Simulation summary

Crystal & Symmetry & Theory & Remark & Energy of mixing from TaB and NbB in the Fm-3m structure [meV/atom] \\
\hline
Ta3NbB4 & Pm-3m & WC & doubtful: it includes the strain energy of another functional's geometry & -1.502 \\